Calculations on Cu1 Mo1 Ti1 V1 [F4̄3m] with SCAN yield a density of states N(E) averaged over approximately EF ± 0.2 eV of 1.127 states/eV per atom and a mean Fermi velocity ⟨vF⟩ of 2.772 10⁵ m/s.
Calculations on Al2 S1 Se2 [Cc] (-1% equibiaxial strain in (010)) with r²SCAN yield a static k value of 8.2.